When Sn₄P₃S (Pm3̄m, no. 221) is calculated with linear response in r2SCAN, the EPC constant λ calculated with r2SCAN is 0.82.
When Hg₂Nb₄O₅ (P4/mmm, no. 123) is calculated with linear response in r2SCAN, the EPC constant λ calculated with r2SCAN is 0.70.
We ran linear response in r2SCAN on Sr₃Hg₂ (P4/mbm, no. 127) and found that its EPC constant λ calculated with r2SCAN is 0.43.